## Hf2ZrSTe4Se (Cm)
optB88-vdW results
remark: doubtful: it includes the strain energy of another functional's geometry
mixing energy relative to Hf2ZrSSe5 and Hf2ZrSTe5 in the Cm structure: 2.399 meV/atom

## Hf2ZrSTe3Se2 (Cm)
r2SCAN+rVV10 results
remark: doubtful: it includes the strain energy of another functional's geometry
mixing energy relative to Hf2ZrSSe5 and Hf2ZrSTe5 in the Cm structure: 6.269 meV/atom